According to r2SCAN+rVV10, perovskite-phase CaTiO3 with Ba occupying 6 of the Ca sites and Zr occupying 6 of the Ti sites in 8 formula units (stress-free P1 structure, one SQS configuration) (remark: not checked against measurements) has a mean bond length of Ca of 2.596 Å, a shortest bond of Ca of 2.441 Å, an effective coordination number of Ca of 7.3, a largest displacement of Ca from its ideal site of 0.52 Å, a mean bond length of Ba of 2.869 Å and a shortest bond of Ba of 2.662 Å.

According to binary-encounter-Bethe (BEB) theory on Hartree-Fock orbitals with an ωB97M-V threshold, gaseous ClF4 (name: chlorine tetrafluoride) (remark: this method missed its lab check) has a peak total electron-impact ionization cross section of 6.41 Å².